First-principles data

the surface reaction SiCl4* → SiCl3* + Cl* on the (110) face of CsCl-type RuSi with mixed Ru–Si termination and 6.2 preadsorbed CO per nm² (0.97 nm² cell) was studied in RPBE//rev-vdW-DF2 (remark: DFT didn't follow the whole path; the reactant is unbound in this method, so this means little), where its E_TS − E_IS, with the adsorbed reactant as initial state equals 1.93 eV.

A surface P atom (bonded to 3 In, and to O of the adsorbate; 0.2 Å below the adsorbate-free surface's top heavy atom; one of 2 alike) beside intact adsorbed RuO4 on clean InP(110) (coverage 0.68 per nm²) was studied in r2SCAN ΔSCF on r2SCAN+rVV10 geometries (remark: its lab check passed, but had no case like this; partly dissociated, with a bond stretched by over 18%; at best metastable, as a reacted form is lower), where its P 2p3/2 BE (vs. E_vac of the adsorbate-free surface, one-point calibration to experiment) equals 134.69 eV, its ΔE_B(P 2p3/2) relative to the substrate line equals 1.37 eV, its initial-state contribution to the substrate-referenced phosphorus 2p3/2 binding-energy shift equals 1.03 eV and its relaxation contribution to the P 2p3/2 chemical shift with respect to the substrate peak equals 0.34 eV.

the insertion reaction SiH3N(CH3)2 + SiHCl → CH3N(CH3)SiH2SiH2Cl in the gas phase was studied in ωB97M-V//ωB97X-D3(BJ) (remark: this method missed its lab check on activation energies), where its enthalpy of activation at 298 K (singlet pathway, from separated reactants) equals -23.9 kJ mol⁻¹.

A surface N atom (bonded to 3 Si, and to Si of the adsorbate; level with the adsorbate-free surface's top heavy atom) beside intact adsorbed SiF4 on bare β-Si3N4(0001) (coverage 0.67 per nm²) was studied in r2SCAN on r2SCAN+rVV10 geometries (remark: the surface is metastable, as it has a lower form; partly dissociated, with a bond stretched by over 18%; at best metastable, as a reacted form is lower), where its ground-state partial charge on N from Bader analysis equals -2.33 e and its q_Bader(N) with the core hole (hole charge included) equals -1.78 e.

An O atom (neighbours Ga at 1.79 Å (which has 4 O), Ga at 1.82 Å (4 O), Zn at 2.10 Å (5 O); 3.01 Å from the defect) at an O vacancy (charge +2; the missing O was bonded to 3 Ga; nearest metals Ga at 2.0 Å, Ga at 2.5 Å, Ga at 3.1 Å, Ga at 3.5 Å and Ga at 3.5 Å) in amorphous Ga-Zn oxide (Ga:Zn = 2:1) was studied in HSE06 on r2SCAN geometries (remark: such values missed their lab check; a learned potential made the glass; the sign means little, as η is near 1), where its ¹⁷O C_Q equals 5.36 MHz and its asymmetry parameter of the nuclear quadrupole interaction equals 0.96.

Within B3LYP-D4/C-PCM with no outer waters, aqueous [Ge(C3H2O4)2(OH)2]²⁻ (octahedral, singlet, ligand bound by 4 carboxyl O; ligand, in any protonation state: malonate) is found to have a highest vibrational wavenumber in the harmonic approximation of 3806 cm-1.

C on Al's site next to Ge on Al's site in α-Al2O3 (R-3c) (charge -1, spin 1/2, about C3 symmetry, nucleus: Al with 6 O at 1.84 to 1.98 Å, 3.1 Å from the atom with the most spin, mean of 3 alike) was studied in PBEsol on HSE06 geometries (remark: this charge is never the stable one; the isotropic part lacks core polarization), where its ²⁷Al isotropic hyperfine coupling constant equals 6.84 MHz and its ²⁷Al dipolar hyperfine coupling b (A_∥ = a_iso + 2b) equals 0.70 MHz.

Within r2SCAN+rVV10, the ligand transfer O* + COCl2 → O-COCl* + Cl*, which hands Cl to a top Si atom (originally bonded to 4 O) on amorphous SiO2 with 1.4 free OH per nm² (1.45 nm² cell) (remark: not checked against measurements; one patch of a glass that a learned potential made; the site is in a strained three-membered ring; the surface is metastable, as it has a lower form) is found to have a ΔE‡ relative to the adsorbed state of 1.53 eV, an E_TS relative to the separated reactants of 0.99 eV, a backward reaction barrier of 2.48 eV and an overall activation energy, taken as the largest climb from any state to a later one of 1.53 eV.

an unsupported 6-cation-layer (111) slab cleaved from ferroelectric o-ZrO2 (Pca21) (polar axis c, with 1 × (OH⁻ added on the positive face and H⁺ added on the negative face), doped with 2 Al for Zr and 1 O vacancy per 46 Å² cell, dopants in the outermost cation layer at the polarization's negative face) was studied in r2SCAN+rVV10 (remark: not checked against measurements; includes a lasting rearrangement of the host; sensitive to the arrangement of H), where its doping-induced change in the vacuum level difference (positive polar surface minus negative polar surface) equals -0.90 eV.

Within PBEsol on HSE06 geometries, an N dangling bond (backed by two Si) (charge 0; spin moment 1 μB; 4.4 Å into the amorphous Si3N4 from the interface; nearest its centre are N at 0.0 Å, Si at 1.7 Å and Si at 1.7 Å) in a stack of SiO2 with an underlying Si3N4 layer (remark: atoms' shifts narrowly missed their lab check; one small model of the interface) is found to have a Si 2p ΔBE due to the defect (initial state, single atom, r = 3.3 Å from the defect centre) of 0.00 eV and a Si 2p ΔBE due to the defect (initial state, single atom, r = 3.4 Å from the defect centre) of 0.02 eV.

Within rev-vdW-DF2, H2 adsorbed on the Si-terminated Mo3Si(110) surface pre-covered by 14.8 O nm⁻² (1.35 nm² cell) (remark: this method missed its lab check on clean surfaces; the surface itself rearranges; the layer rearranges into a lower form than its reference; it binds differently on the clean surface) is found to have a coverage-induced change in adsorption energy from the clean surface (positive if weaker) of 0.31 eV.

Within r2SCAN+rVV10, a metal-ferroelectric-metal stack of (001)-oriented P4mm PbZr0.5Ti0.5O3 and Ag(001) electrodes at zero bias (16 cation planes thick, ending in (Zr,Ti)O2 below and PbO above, ordered alloy, fcc Ag strained to fit the film, single domain, polarized toward the top interface) (remark: not checked against measurements) is found to have a zero-field P_⊥ of the film-center structure of 79.7 μC/cm2, an ε_zz at the film center (relative to bulk at the same in-plane lattice) of -0.4 % and an average out-of-plane polar off-centering of cations relative to anions in the bulk of 0.42 Å.

Within PBEsol on r2SCAN geometries, solute In atoms in NV2 (P-31m, trigonal) (rich limits set by the pure elements or spontaneous vacancies, ignoring other compounds) (remark: the same calculation in r2SCAN missed its lab check; this route is in doubt) is found to have an activation energy for V-vacancy-mediated diffusion at equilibrium under V-rich conditions, referenced to the most stable site of 5.34 eV and an equilibrium activation energy for diffusion by the V vacancy mechanism, relative to its most stable site (N-rich limit) of 3.66 eV.

The removal of one surface atom as CH4(g) on hexagonal 4H-SiC(11-20), initially bare, with H adsorbed at 14.9 per nm² (1.07 nm² cell) was studied in RPBE//r2SCAN+rVV10 (remark: not checked against measurements; an upper bound), where its removal energy at the easiest site found, with any ligands taken from the surface equals 3.68 eV.

C on O's site next to Sc on Hf's site in HfO2 (Pca21) (charge 0, spin 1/2, on the O site with 3 Hf at a mean 2.10 Å, about C1 symmetry, nucleus: Hf with 6 O at 2.08 to 2.31 Å and 1 C at 2.35 Å, 2.35 Å from the atom with the most spin) was studied in DFT-HSE06 (remark: this charge is never the stable one; the electron may be partly the host's own; the isotropic part lacks core polarization), where its isotropic hyperfine coupling constant of ¹⁷⁷Hf equals 98.4 MHz and its dipolar ¹⁷⁷Hf hyperfine coupling constant T (A∥ = a_iso + 2T) equals 7.47 MHz.

Within DFT-r2SCAN, GaSb (F-43m, cubic) (under a constant hydrostatic pressure of 8 GPa, in tension along [111], other stresses relaxed, stress and strain counted from the hydrostatic state) is found to have a ΔH at tensile strain ε = 15% of 201.5 meV/atom, a ΔH at tensile strain ε = 17.5% of 262.9 meV/atom, a ΔH at tensile strain ε = 20% of 326.3 meV/atom, a ΔH at tensile strain ε = 22.5% of 389.7 meV/atom and a ΔH at tensile strain ε = 25% of 450.3 meV/atom.

Within DFT-r2SCAN, an O atom (bonded to 3 In and 1 Zn; to 2 In and 2 Zn without the defect; 2.92 Å from the defect) at an O vacancy with one H 4.2 Å away (charge -1; as H on metal; the missing O was bonded to 2 In, 1 Ga and 1 Zn; the metals nearest to the vacant site are In at 1.6 Å, In at 2.0 Å, Zn at 2.2 Å, Ga at 3.3 Å and Ga at 3.4 Å) in InGaZnO4 in the amorphous state (remark: not checked against measurements; a learned potential made the glass; metals trap two of the electrons, and in HSE06 such forms are almost never as stable as charge +1; without the cell's charged background, about 0.2 eV higher per unit of positive charge; with the core hole its sign may differ) is found to have a ΔE_B(O 1s, initial state) with respect to the pristine-film O average of -0.16 eV and an O 1s binding energy shift in the initial-state approximation, relative to the same atom without the defect of 0.35 eV.

An aluminum–tantalum defect pair (Al_Hf–Ta_Hf) in ordered Hf0.5Zr0.5O2 (Pc, monoclinic) (polar orthorhombic phase, Hf and Zr in alternate (001) planes, charge -1, spin 1/2, about C1 symmetry, nucleus: O with 1 Ta at 2.04 Å, 1 Zr at 2.12 Å and 1 Hf at 2.16 Å, 2.04 Å from the atom with the most spin) was studied in r2SCAN on HSE06 geometries (remark: in a test radical the isotropic part was over 25% off the all-electron value), where its Fermi contact hyperfine coupling a_iso of ¹⁷O equals 0.02 MHz and its ¹⁷O dipolar hyperfine coupling T (A∥ = a_iso + 2T) equals -3.03 MHz.

Within DFT-HSE06, a fluorine–zinc defect pair (F_O–Zn_Ga) in monoclinic Ga2O3 (in its lowest form at each charge) (remark: the supercell may bias an open shell's anisotropy; not checked against measurements) is found to have a defect level E(+1/0) − E_v, hydrostatic strain with ΔV/V₀ = -1.5% of 0.526 eV, a defect level E(+1/0) − E_v, hydrostatic strain with ΔV/V₀ = +1.5% of 0.588 eV, a CTL (+1/0) referenced to the valence band edge, -2% in-plane biaxial strain on (001) of 0.434 eV, a CTL (+1/0) referenced to the valence band edge, +2% in-plane biaxial strain on (001) of 0.627 eV, a Fermi level above E_V at which the stable charge state changes between +1 and 0, at -1% strain under uniaxial stress along [100] of 0.514 eV and a Fermi level above E_V at which the stable charge state changes between +1 and 0, at +1% strain under uniaxial stress along [100] of 0.600 eV.

Within PBEsol on HSE06 geometries, an oxygen vacancy (V_O) in rutile O2Ti (charge 0, spin 1, about C1 symmetry, nucleus: O with 3 Ti at 1.88 to 1.98 Å, 8.35 Å from the atom with the most spin) (remark: the sign means little, as η is near 1) is found to have a ¹⁷O quadrupole coupling constant of 0.82 MHz.

Within rev-vdW-DF2 with HSE06 band edges, interstitial iron (Fe_i) in galena (PbS) (Fm-3m, cubic) (with the pure elements as reservoirs) (remark: a lower state may be missing; not checked against measurements) is found to have a defect formation energy with E_F halfway between the VBM and CBM of 1.87 eV and a most stable charge state with the Fermi level at midgap of 2 e.

Within transition-state theory on r2SCAN+rVV10, the reaction Si-O + CH3OH → Si-OCH3 + H-O of one molecule with one Si-O bond in amorphous SiOCN with 11% H (modelled as Si40O40N18C10H14) (at one 1.62 Å bond picked as typical, with the attacked Si bonded to 2 O and 2 N, and the leaving O to 2 Si at an angle of 130° to the bond) (remark: not checked against measurements; the glass is a bond-switching model; no tunnelling or back reaction) is found to have a base-10 logarithm of the ZPE-inclusive rate prefactor in s⁻¹ at 900 °C of 12.9.

Within transition-state theory on RPBE//r2SCAN+rVV10, the reaction NH3(g) → NH2* + H* (dissociative adsorption) at two neighbouring top atoms (bare C and bare C) on otherwise hydrogen-terminated diamond(111) (0.88 nm² cell) (remark: r2SCAN+rVV10 missed its lab check on barriers; a spin crossing wasn't calculated; a structure isn't fully relaxed; its electronic state is in doubt) is found to have a log10 of the gas-surface reaction rate in s⁻¹ per free site at a reactant gas pressure of 1 Torr and 700 °C of 0.6, a log10 of the gas-surface reaction rate in s⁻¹ per free site at a reactant gas pressure of 1 Torr and 900 °C of 1.2 and a log10 of the gas-surface reaction rate in s⁻¹ per free site at a reactant gas pressure of 1 Torr and 1100 °C of 1.7.

Within HISS, N on O's site near the interface of amorphous Al2O3 on amorphous InGaZn4O7 (0.0 Å into the amorphous Al2O3 from interface 1, at a site bonded to 2 Al + 2 Zn, Fermi level at the VBM of amorphous InGaZn4O7, against N2 molecules and O2 molecules) (remark: one site in one model; not checked against measurements) is found to have a formation energy of the 0 charge state of 5.13 eV and a formation energy of the -1 charge state of 7.16 eV.

A Ga atom (bonded to 4 O; 3.59 Å from the defect) at an O vacancy holding one H (charge +1; as H on metal; the missing O was bonded to 1 In and 2 Ga; nearest metals Ga at 1.7 Å, In at 2.2 Å, Ga at 2.8 Å, Ga at 3.0 Å and Ga at 3.3 Å) in amorphous InGaO_x (In/Ga = 1/5) was studied in HSE06 on r2SCAN geometries (remark: such values missed their lab check; a learned potential made the glass; includes a lasting rearrangement of the glass), where its nuclear quadrupole coupling constant C_Q of ⁷¹Ga equals -10.1 MHz.

the Hf_Ni defect 5.0 Å beneath the Ni/Si-terminated (010) surface of NiSi (axes b < a < c) was studied in rev-vdW-DF2, where its Hf height above the topmost atoms of the clean surface equals -4.82 Å, its Δr(Hf) relative to the lattice site equals 0.33 Å, its d_min(Hf–Si) equals 2.54 Å, its d_min(Hf–Ni) equals 2.62 Å, its Bader charge of the hafnium atom equals 1.23 e and its largest atomic displacement in the host lattice equals 0.46 Å.

An O atom (neighbours Zn at 1.97 Å (which has 4 O), In at 2.05 Å (4 O), In at 2.17 Å (6 O), Zn at 2.44 Å (5 O); 2.22 Å from the defect) at an O vacancy (charge +2; the missing O was bonded to 2 In, 1 Ga and 1 Zn; nearest metals Zn at 2.0 Å, Ga at 2.5 Å, In at 2.6 Å, In at 2.7 Å and Ga at 2.8 Å) in amorphous InGaZnO_x (In/Ga/Zn molar ratio 2/1/2) was studied in r2SCAN ΔSCF (remark: not checked against measurements; a learned potential made the glass; without the cell's charged background, about 0.2 eV higher per unit of positive charge), where its O 1s core-level binding energy shift relative to the O average in the defect-free film equals -0.02 eV.

Within HSE06 (relaxed in HSE06), F on O's site in amorphous In-Ga-Zn oxide (In:Ga:Zn = 3:2:1) (at an O site originally bonded to Zn at 2.01 Å, In at 2.04 Å, In at 2.10 Å) (remark: a learned potential made the glass; not checked against measurements; one site in one model) is found to have a Fermi level, counted upwards from the conduction band minimum, at which the ion takes two electrons and parts into a neutral O vacancy and a distant ion (charge +1) of 0.55 eV.

Within r2SCAN with semicore states, an O atom (bonded to 2 Ga and 1 Zn at 1.82 to 1.98 Å) in amorphous GaZnO_x (Ga/Zn = 5/1) (defect-free, quenched sample 3) (remark: such values missed their lab check; a learned potential made the glass) is found to have a ¹⁷O C_Q of 6.06 MHz.

gaseous ScCp2(SiH3) (name: bis(cyclopentadienyl)(silyl)scandium) was studied in B2GP-PLYP-D3(BJ)//ωB97X-D3(BJ) (remark: not checked against measurements), where its ionisation energy (vertical) equals 7.55 eV, its adiabatic ionisation energy to the rearranged cation equals 6.92 eV, its EA (vertical) equals 0.35 eV, its adiabatic electron affinity EA_ad equals 0.61 eV and its anion vertical electron detachment energy (VEDE) equals 0.61 eV.

Within DFT-HSE06, an O vacancy holding one H (charge 0; as H on metal; the missing O was bonded to 2 Ga and 1 Zn; nearest metals Ga at 1.8 Å, Ga at 1.8 Å, Zn at 1.9 Å, Zn at 3.3 Å and Zn at 3.4 Å) in amorphous GaZnO_x (Ga/Zn = 1/5) (remark: not checked against measurements; a learned potential made the glass; it may ionize in a larger cell) is found to have an energy relative to the average of the two neighboring charge states (positive if this form is never stable) of 1.15 eV.

Within optB86b-vdW on r2SCAN geometries, In migration by the vacancy mechanism in Re (P63/mmc) (on Re's site, paired with a vacancy of Re) (remark: not checked against measurements) is found to have a migration energy in the (001) plane of 1.87 eV, an upper-bound activation energy for migration in three dimensions of 1.97 eV, a maximum saddle-point energy of the dopant-moving jumps, with the lowest dopant–vacancy pair as zero of 1.02 eV and a vacancy–solute binding energy, positive for attraction of 0.47 eV.